DFT results

compound & symmetry & case & theory & remark & result \\
\hline
Cu & Fm$\bar{3}$m & open ledge with line direction [11$\bar{2}$] on the (111)-oriented surface, vicinal (354), 10.1 Å terraces, step height 1 ML, no reconstruction, avg. over Cu sites with CN = 9 for r$_{cut}$ = 3.03 Å & PBEsol & - & z − z$_{bulk}$ (z along the outward normal of the vicinal surface) -0.01 Å; mean signed deviation of bond lengths from their bulk values -0.5 %; ε$_d$ − E$_F$ (occupied states only) -2.59 eV \\
WSi$_2$ & - & [1$\bar{1}$0] step on the (110) surface, C11b structure, unreconstructed, one layer high, from the vicinal (3 3 -2) surface with terraces 11.7 Å wide, lowest-energy edge termination in PBEsol at midway chemical potentials, whose least coordinated atom is Si with 5 neighbours, with 1 more Si atom per period than the crystal and its terraces would have, for the Si atom with 7 neighbours within 3.13 Å & PBEsol & - & z − z$_{bulk}$ (z along the outward normal of the vicinal surface) -0.05 Å; mean signed deviation of bond lengths from their bulk values -1.5 % \\
MoSi$_2$ & I4/mmm & (103) facet, C11b-structured slab, 16.2 Å thick, geometry optimized in a 1×1 cell, split between planes separated by 2.00 Å, both faces ending in molybdenum and silicon, molybdenum atom 2.02 Å inward from the outermost atom & r2SCAN & r2SCAN probably overstates the clean faces' magnetism & outward displacement from the ideal bulk position 0.02 Å; lateral atomic relaxation from the bulk-truncated position 0.03 Å; Bader charge 0.14 e; nearest Mo–Si separation 2.587 Å \\
CoSi$_2$ & - & close-packed A-step edge (square microfacet) on the (111) face, fluorite structure, unreconstructed, terrace ending in a whole Si-Co-Si layer, one layer high, from the vicinal (112) surface with terraces 8.7 Å wide, second lowest-energy edge termination in PBEsol at midway chemical potentials, whose least coordinated atom is Si with 5 neighbours, stoichiometric, for the Si atom with 6 neighbours within 2.76 Å & PBEsol & - & z − z$_{bulk}$ (z along the outward normal of the vicinal surface) -0.18 Å; mean signed deviation of bond lengths from their bulk values -2.8 % \\